Relaxed structures from a DFT study of the aqueous oxidation of the Ge-Si bond of GeH2(SiH3)-SiH3 (a cluster model of SiGe) by HO2⁻; 4 further explicit waters, multistep oxidation

They can include metastable forms and fragments. Learned potentials proposed many of the starting structures.

The reactants' complex (1 Ge, 17 H, 6 O and 2 Si atoms, charge -1, singlet), relaxed in B3LYP-D4 in a continuum of water:
26
pbc="F F F"
Si 2.153 1.613 1.421
Ge 0.685 2.712 -0.111
Si -1.543 1.862 -0.285
O 1.542 -2.319 -0.261
O 0.453 -1.386 -0.547
O -0.512 -0.767 1.808
O -1.565 -2.902 -1.242
O 1.193 -0.171 -2.756
O -2.862 -2.121 1.129
H 3.42 2.388 1.51
H 2.489 0.238 0.976
H 1.554 1.553 2.779
H 1.339 2.708 -1.514
H 0.591 4.198 0.315
H -1.572 0.488 -0.837
H -2.317 2.747 -1.197
H -2.208 1.873 1.042
H -0.102 -0.989 0.909
H 0.059 -1.198 2.459
H 2.216 -1.744 0.14
H -0.764 -2.324 -1.015
H -1.921 -2.528 -2.061
H 0.91 -0.611 -1.893
H 1.378 0.749 -2.514
H -2.53 -2.44 0.26
H -2.086 -1.632 1.487

The products' complex (1 Ge, 17 H, 6 O and 2 Si atoms, charge -1, singlet), relaxed in B3LYP-D4 in a continuum of water:
26
pbc="F F F"
Si -2.5 1.765 0.019
Ge -1.68 0.472 1.862
Si 1.793 1.858 -0.215
O -0.457 -0.724 1.225
O 1.208 0.373 -0.453
O -1.472 -2.194 -0.922
O 1.366 -2.704 1.879
O -0.172 -0.329 -2.579
O 2.775 -1.751 -0.366
H -3.54 2.714 0.496
H -3.096 0.866 -1.002
H -1.394 2.536 -0.601
H -0.98 1.329 2.94
H -2.754 -0.417 2.516
H 3.276 1.862 -0.012
H 1.202 2.515 0.992
H 1.523 2.774 -1.366
H -1.095 -1.596 -1.605
H -1.177 -1.768 -0.086
H 0.204 -0.276 0.6
H 0.639 -2.046 1.8
H 1.933 -2.48 1.106
H -0.745 0.409 -2.831
H 0.359 0.005 -1.791
H 2.198 -0.931 -0.438
H 2.586 -2.261 -1.168

An intermediate (1 Ge, 17 H, 6 O and 2 Si atoms, charge -1, singlet), relaxed in B3LYP-D4 in a continuum of water:
26
pbc="F F F"
Si -2.299 -1.687 -2.519
Ge -2.215 0.028 -0.852
Si -1.735 -0.989 1.291
O 0.898 -0.514 2.159
O -0.009 -0.151 1.065
O 1.489 -0.689 -1.079
O 0.03 2.56 1.154
O 3.723 0.722 -0.426
O 2.577 1.66 1.91
H -0.943 -2.253 -2.757
H -3.177 -2.805 -2.075
H -2.82 -1.209 -3.831
H -1.283 1.141 -1.401
H -3.635 0.658 -0.807
H -1.886 -0.264 2.591
H -1.049 -2.317 1.355
H -3.171 -1.594 1.312
H 0.891 -0.527 -0.295
H -0.083 1.575 1.077
H 1.616 -1.649 -1.107
H 3.037 1.403 1.075
H -0.108 2.895 0.256
H 3.859 1.388 -1.116
H 2.941 0.19 -0.728
H 1.805 2.191 1.614
H 1.548 0.236 2.131

An intermediate (1 Ge, 17 H, 6 O and 2 Si atoms, charge -1, singlet), relaxed in B3LYP-D4 in a continuum of water:
26
pbc="F F F"
Si -1.937 -1.591 -2.726
Ge -1.811 0.575 -1.631
Si -1.267 -1.178 2.07
O 1.155 -0.906 2.796
O 0.367 -1.382 1.667
O 1.342 -0.733 -0.899
O -0.139 2.504 0.664
O 3.575 0.697 -0.258
O 2.022 1.393 1.927
H -0.883 -1.744 -3.78
H -1.681 -2.718 -1.775
H -3.211 -1.971 -3.421
H -2.398 1.397 -2.867
H -3.204 0.423 -0.868
H -1.559 -1.946 3.301
H -1.967 -1.737 0.896
H -1.567 0.255 2.273
H 1.092 -1.028 0.002
H -0.511 1.899 -0.029
H 0.584 -0.165 -1.157
H 2.657 1.212 1.193
H 0.085 3.315 0.18
H 3.713 1.426 -0.882
H 2.791 0.2 -0.607
H 1.249 1.819 1.479
H 1.503 -0.014 2.451
